Compound  Symmetry  Theory  ρ × λ (worst axis) [×10⁻¹⁶ Ω m²]
tetragonal As2Cu4Y  P42/mnm  DFT (r2SCAN)  21.0